DFT results

At the r2SCAN+rVV10 with PBEsol's Born charges and ε∞ level, an anatase TiO2/ZrO2 (001) superlattice (1 and 1 cation planes in turn, stress-free, space group C2, the ideal anatase cell's axes a ≤ b, single domain at 0 K and fixed strain) (remark: this method missed its lab check; the cell is polar, so this may be a frozen ferroelectric's response) shows a permittivity between fields of ±1 MV/cm (normal to the layers) of 25.8, a polarization induced by 1 MV/cm (normal to the layers) of 2.19 μC/cm² and an energy density stored at 1 MV/cm (normal to the layers) of 1.09 J/cm³.
At the r2SCAN-D4//ωB97X-D3(BJ) level, the gas-phase ion-pair formation e⁻ + GaMe(NMe3) → Ga(NMe3)⁺ + CH3⁻ + e⁻ (remark: not checked against measurements) shows a thermochemical threshold energy at 0 K of 7.40 eV.
According to optB88-vdW//r2SCAN+rVV10, the reaction Ru(tmm)(CO)3 → Ru(tmm)(CO)2* + CO* (Ru(tmm)(CO)3 = tricarbonyl(trimethylenemethane)ruthenium) at a full inhibitor layer of trichloro(propyl)silane (bound by Si(nPr)Cl3 → SiC3H7Cl* + 2 Cl*; 1.3 per nm²) on bare Ru(0001) surface (surface cell area 1.57 nm²) (remark: not checked against measurements; a higher saddle may lie on the way; the inhibitors move aside, over an unknown barrier) has a transition-state energy (relative to the separated reactants) of -2.68 eV and a shift of the transition-state energy by the inhibitor (inhibited less uninhibited surface, each at its best site) of 0.47 eV.
According to r2SCAN with spin–orbit coupling, AlB2-type tantalum diboride (P6/mmm) (remark: not checked against measurements) has a Fermi surface area summed over both spins of 51.4 Å⁻², a mean Fermi velocity of 10.0 ×10⁵ m/s and a density of states at the Fermi level of 0.309 states/(eV atom).
According to r2SCAN+rVV10, a shorted capacitor of tetragonal (P4mm) KNbO3 (001) between Ru-ended RuAl(001) electrodes (17 cation planes thick, ending in KO, CsCl-type RuAl strained to fit the film, abrupt single-domain model, planes counted from the interface that the polarization points away from) (remark: not checked against measurements; the electrode is strained by up to 5.8%) has an out-of-plane polar cation-anion offset in cation plane 13 of 0.08 Å, an out-of-plane polar cation-anion offset in cation plane 14 of 0.14 Å, an out-of-plane polar cation-anion offset in cation plane 15 of 0.06 Å, an out-of-plane polar cation-anion offset in cation plane 16 of 0.13 Å and an out-of-plane polar cation-anion offset in cation plane 17 of -0.21 Å.
At the ωB97M-V//ωB97X-D3(BJ) level, the gas-phase dissociation AlH(PH3)⁻ → Al(PH3) + H⁻ (remark: not checked against measurements) shows a dissociation energy at 0 K of 2.45 eV.
According to r2SCAN+rVV10 on rescaled rev-vdW-DF2 geometries, Mo substituting for one Si atom at a depth of 3.0 Å in Co/Si-terminated CoSi(100) (remark: the same calculation in rev-vdW-DF2 missed its lab check on pure metals; the slab may have a lower magnetic state; the clean slab may be magnetic) has a substitution energy (Mo taken from solid Mo, Si returned to solid Si) of 2.25 eV.
According to rev-vdW-DF2//r2SCAN+rVV10, the reaction ZnI* + F* + SiI4(g) → ZnI2* + SiFI3(g) at a top Zn atom (originally bonded to 5 F) on ZnF2(110) slab (1.65 nm² supercell) (remark: not checked against measurements; a state may be metastable) has a reaction energy of the ligand's uptake of -0.66 eV.
According to r2SCAN meta-GGA, an O atom (bonded to 1 In and 2 Ga; 3.84 Å from the defect) at an O vacancy (charge 0; the missing O was bonded to 2 In and 1 Ga; nearest metals Ga at 1.6 Å, In at 1.7 Å, In at 2.5 Å, In at 3.5 Å and In at 3.5 Å) in non-crystalline InGaZnO4 formed by cooling at 270 kelvin per picosecond (remark: not checked against measurements; a learned potential made the glass; with the core hole its sign may differ) has an initial-state O 1s binding-energy shift (relative to its element's mean in the defect-free film) of 0.01 eV and an initial-state O 1s binding-energy shift (relative to the same atom without the defect) of -0.08 eV.
At the HSE06-D3(BJ)//r2SCAN+rVV10 level, the reaction [C5H7O2]* + MoOCl4 → Cl* + [C5H7O2]MoOCl3* at a full inhibitor layer of acetylacetone (enol) (bound by Hacac + OH* → C5H7O2* + H2O; 3.6 per nm²) on amorphous Al2O3 with 7.2 OH per nm² (1.11 nm² cell) (remark: not checked against measurements; a product has no bond to the surface, and might desorb; one patch of a glass that a learned potential made; the slab has a lower form) shows a reaction energy (from the separated reactants to the adsorbed products) of -1.30 eV.
According to LAK on r2SCAN geometries, an In atom (bonded to 5 O; 3.83 Å from the defect) at an O vacancy holding one H (charge +1; as H on metal; the missing O was bonded to 1 In and 2 Ga; nearest metals Ga at 1.7 Å, In at 2.2 Å, Ga at 2.8 Å, In at 3.4 Å and Ga at 3.6 Å) in amorphous In-Ga oxide (In:Ga = 1:1) (remark: such values missed their lab check, which had only other elements; a learned potential made the glass; includes a lasting rearrangement of the glass) has a quadrupole coupling C_Q of ¹¹⁵In of -298 MHz.
According to r2SCAN meta-GGA, the NiAl(110)/O-terminated α-quartz SiO2(0001) coincidence interface with Si substituted on Al sites (solute occupying the most compressed Al site, one per 1.74 nm², surface cells matched 15:8, rotated by 30°, SiO2 strained 2.9% and 0.8%) (remark: not checked against measurements; an idealized interface, with no sites tried inside the SiO2; the partner has distorted) has a segregation energy from a substitutional site in bulk NiAl (negative if bound) of 0.85 eV.
At the r2SCAN meta-GGA level, off-center substitutional H at the Al site in AlMo3 (Pm-3n) shows a relaxation volume (216-site supercell) of -4.8 Å³, a distance from the defect atom to the nearest Mo atom of 1.95 Å, a displacement of the H defect atom from the center of its site of 1.18 Å and a Bader charge of the H defect atom of -0.40 e.
At the scalar-relativistic Hartree-Fock level, a single gas-phase pair of neutral La atoms (lowest-energy state found, with respect to the isolated atoms) (remark: not checked against measurements) shows an interaction energy (0.35 Å apart) of 11151.0 eV, an interaction energy (0.4 Å apart) of 7678.8 eV, an interaction energy (0.45 Å apart) of 5455.6 eV, an interaction energy (0.5 Å apart) of 3854.0 eV, an interaction energy (0.6 Å apart) of 2115.7 eV and an interaction energy (0.7 Å apart) of 1285.5 eV.
At the HSE06-D3(BJ)//r2SCAN+rVV10 level, the etch step (*Ge)GeCl3 + Cl2(g) → *GeCl + GeCl4(g) (Cl2 breaking the last Ge-Ge back bond; once the site has reacted with 2 Cl2) on Ge(100)-(2×1), with one Cl on each dimer atom (1.28 nm² cell) (remark: not checked against measurements; includes the strain of a crowded layer) shows a reaction energy (from the separated reactants to the separated products) of -2.92 eV.
According to r2SCAN+rVV10, gallium-doped Hf0.5Zr0.5O2 in the polar Pca2_1 phase, Ga on 18.8% of cation sites with compensating V_O on 4.69% of O sites (unstressed, one Hf13Zr13Ga6O61 SQS, uniform polarization inversion, polar → tetragonal → reversed polar) (remark: not checked against measurements; the tetragonal structure is distorted; the reversed state isn't stable) has a barrier to reach the tetragonal phase of 9.2 meV per formula unit.
According to B2GP-PLYP-D3(BJ)//ωB97X-D3(BJ), the gas-phase dissociative ionization e⁻ + GaMe2(iBu) → GaMe(iBu)⁺ + CH3 + 2 e⁻ (remark: not checked against measurements) has a thermochemical threshold energy at 0 K of 8.77 eV.
At the r2SCAN meta-GGA level, interstitial H in amorphous In-Ga-Zn oxide (In:Ga:Zn = 3:1:1) (remark: a learned potential made the glass; not checked against measurements; the RPA puts such levels lower in energy) shows a standard deviation over sites of the transition level (+1/-1, counting only the hydride at -1) of 0.15 eV.
At the r2SCAN-D4//ωB97X-D3(BJ) level, the gas-phase dissociative ionization e⁻ + HfF4(NMe3) → HfF3(NMe3) + F⁺ + 2 e⁻ (remark: not checked against measurements) shows a thermochemical threshold energy at 0 K of 24.53 eV.
According to HSE06 on r2SCAN+rVV10 geometries, lutetium-doped Hf0.5Zr0.5O2 in the polar Pca2_1 phase, Lu on 12.5% of cation sites with compensating V_O on 3.12% of O sites (cell relaxed to zero stress, single Hf14Zr14Lu4O62 SQS, all units switched together through Pbcm, oxygen penetrating the cation planes) (remark: not checked against measurements) has a switching barrier of 192.5 meV per formula unit.
At the HSE06 hybrid DFT level, the P-vacancy pair (P_C–V_C) in 4H-silicon carbide (4H polytype, charge 0, spin 1/2, on the hexagonal site of C and the quasi-cubic site of C, about Cs symmetry, nucleus: Si with 4 C at 1.88 to 1.89 Å, 3.11 Å from the atom with the most spin, mean of 2 alike) (remark: this charge is never the stable one) shows a net spin on the atom (in its Voronoi cell) of 0.006 electrons, a net s spin on the atom (in its PAW sphere) of 0.001 electrons, a net p spin on the atom (in its PAW sphere) of 0.002 electrons and a net d spin on the atom (in its PAW sphere) of 0.001 electrons.
According to r2SCAN+rVV10//rev-vdW-DF2, HCp adsorbed on the tungsten (110) surface (remark: the same calculation in rev-vdW-DF2 missed its lab check on binding energies) has a harmonic free energy of adsorption at 10 Pa (200 °C) of -1.65 eV, a harmonic free energy of adsorption at 10 Pa (300 °C) of -1.36 eV and a harmonic free energy of adsorption at 10 Pa (400 °C) of -1.09 eV.
According to RPBE on rescaled r2SCAN geometries, an unsupported (100) film with a thickness of 1.17 nm, made of niobium phosphide (I41md) (7 monolayers) (remark: functionals differ widely on its moments) has a largest atomic magnetic moment of 0.32 μB, a lowest atomic magnetic moment (negative if opposed to the largest) of -0.04 μB and a net sum of the atomic magnetic moments (per 28-atom cell) of 0.56 μB.
According to B2GP-PLYP-D3(BJ)//ωB97X-D3(BJ), gaseous Mo(NtBu)2Me⁻ (singlet, anion of: bis(tert-butylimido)(methyl)molybdenum) (remark: a ground state's spin is unsure) has an electronic energy of the triplet relative to the singlet of 0.26 eV.
According to ωB97X-D3(BJ), the product complex of the gas-phase ligand exchange IrCp(CO)2 + Al(CH3)3 → Ir(CH3)(CO)2 + Al(CH3)2Cp (singlet) has an entropy at 298 K and 1 bar relative to the separated reactants of -185.8 J/(mol K), a Ir-Al distance (additional bond between the two reactants) of 2.45 Å, a Ir-Al Mayer bond order (additional bond between the two reactants) of 0.66 and a total Hirshfeld charge on the first reactant's atoms of 0.15 e.
At the RPBE ΔSCF on r2SCAN+rVV10 geometries level, a C atom (bonded to O, and to 2 Si and Ti of the surface) of intact adsorbed CO on bare TiSi2 (001) substrate (C54 phase) (0.64 nm⁻² coverage) (remark: its lab check passed, but had no case like this; the thin slab distorts; the surface is metastable, as it has a lower form) shows a core-level C 1s binding energy (from the Fermi level, calibrated to one measured line) of 284.01 eV.
At the transition-state theory on rev-vdW-DF2//r2SCAN+rVV10 level, the reaction C3H9OSi* + H* → C3H10OSi at a full inhibitor layer of (dimethylamino)trimethylsilane (bound by SiMe3(NMe2) + H* → SiC3H9* + C2H7N; 2.8 per nm²) on amorphous SiO2 with 4.1×10¹⁴ OH/cm² (surface cell area 1.45 nm²) (remark: r2SCAN+rVV10 missed its lab check on layers' densities and losses; a lower path may exist; an unconfirmed saddle; one patch of a glass that a learned potential made; the loss may only thin the layer; the slab has a lower form; with estimated vibrations) shows a log10 of the net rate per site in s⁻¹, ignoring competing reactions (150 °C) of -3.7, a log10 of the net rate per site in s⁻¹, ignoring competing reactions (250 °C) of -0.4, a log10 of the net rate per site in s⁻¹, ignoring competing reactions (350 °C) of 1.9 and a log10 of the net rate per site in s⁻¹, ignoring competing reactions (450 °C) of 3.5.
According to optB88-vdW//rev-vdW-DF2, the reaction MoHCp(CO)3(g) → Mo(s) + 1/2 C2H4(g) + 2 C2H2(g) + 3 CO(g) (remark: this method missed its lab check, putting depositions too far uphill) has an electronic reaction energy of 6.86 eV, a reaction free energy with each gas at 1 bar (200 °C) of 3.23 eV, a reaction free energy with each gas at 1 bar (300 °C) of 2.53 eV and a reaction free energy with each gas at 1 bar (400 °C) of 1.84 eV.
At the detailed balance with unit sticking on rev-vdW-DF2 level, SiH3Br on the Si-terminated (110) surface of Mo5Si3 (remark: this method missed its lab check on binding energies) shows a log10 of the desorption rate constant in s⁻¹ (200 °C) of 2.5, a log10 of the desorption rate constant in s⁻¹ (300 °C) of 5.0 and a log10 of the desorption rate constant in s⁻¹ (400 °C) of 6.6.
According to HSE06-D3(BJ)//r2SCAN+rVV10, the reaction C5H13O3Si* + H2O → C5H14O3Si + OH* at a full inhibitor layer of trimethoxy(propyl)silane (bound by Si(nPr)(OMe)3 + H* → SiC5H13O2* + CH4O; 1.6 per nm²) on amorphous Ta2O5 with 4.7 OH per nm² (1.27 nm² cell) (remark: r2SCAN+rVV10 missed its lab check on layers' densities and losses; one patch of a glass that a learned potential made; the slab has a lower form) has an activation barrier (from the adsorbed state) of 1.19 eV, a transition-state energy (relative to the separated reactants) of 0.68 eV, a reaction energy (from the separated reactants to the adsorbed products) of 0.02 eV, a reaction energy (from the separated reactants to the separated products) of 1.74 eV and a desorption energy of the gaseous product of 1.71 eV.
According to r2SCAN-D4//ωB97X-D3(BJ), the loss of F⁻ from CrOF2 on gas-phase electron attachment to leave neutral CrOF (remark: not checked against measurements) has a thermochemical threshold energy at 0 K of 1.85 eV.
At the B2GP-PLYP-D3(BJ)//ωB97X-D3(BJ) level, the gas-phase ion-pair dissociation e⁻ + AsF2Cl → AsFCl⁺ + F⁻ + e⁻ (remark: not checked against measurements) shows a thermochemical threshold energy at 0 K of 10.14 eV.